a-Al2SiO5, reaction Al-O + H2O → Al-OH + H-O of one molecule with one Al-O bond, at one 1.7 Å bond picked for a low transition state and for a low product, with the attacked Al bonded to 4 O, and the leaving O to 2 Al at an angle of 126° to the bond, in the product
functional: r²SCAN+rVV10
remark: a learned potential made the glass; other bonds change too; the attacked bond doesn't fully break
distance from the attacked Al to the leaving O: 1.88 Å
distance from the attacked Al to the molecule's O: 1.94 Å
distance from the molecule's O to the transferred H: 2.41 Å
distance from the leaving O to the transferred H: 0.98 Å

a-Al2O3, reaction Al-O + H2S → Al-SH + H-O of one molecule with one Al-O bond, at one 1.88 Å bond picked for a low transition state and for a low product, with the attacked Al bonded to 5 O, and the leaving O to 3 Al at angles of 94° and 131° to the bond, in the product
functional: r²SCAN+rVV10
remark: a learned potential made the glass; other bonds change too; the attacked bond doesn't fully break
distance from the attacked Al to the leaving O: 2.30 Å
distance from the attacked Al to the molecule's S: 2.55 Å
distance from the molecule's S to the transferred H: 2.23 Å
distance from the leaving O to the transferred H: 0.99 Å

a-Zr2Al2O7, reaction Al-O + H2O → Al-OH + H-O of one molecule with one Al-O bond, at one 1.81 Å bond picked for a low transition state, with the attacked Al bonded to 5 O, and the leaving O to 1 Al and 2 Zr at angles of 101° and 125° to the bond, with the molecule beside it, before it reacts
functional: r²SCAN+rVV10
remark: a learned potential made the glass; other bonds change too
distance from the attacked Al to the leaving O: 1.83 Å
distance from the attacked Al to the molecule's O: 2.02 Å
distance from the molecule's O to the transferred H: 0.99 Å
distance from the leaving O to the transferred H: 2.23 Å

a-HfAl2O5, reaction Al-O + H2O → Al-OH + H-O of one molecule with one Al-O bond, at one 1.75 Å bond picked as typical, with the attacked Al bonded to 4 O, and the leaving O to 1 Al and 2 Hf at angles of 96° and 126° to the bond, in the product
functional: r²SCAN+rVV10
remark: a learned potential made the glass; other bonds change too; the attacked bond doesn't fully break
distance from the attacked Al to the leaving O: 1.81 Å
distance from the attacked Al to the molecule's O: 2.03 Å
distance from the molecule's O to the transferred H: 2.73 Å
distance from the leaving O to the transferred H: 1.00 Å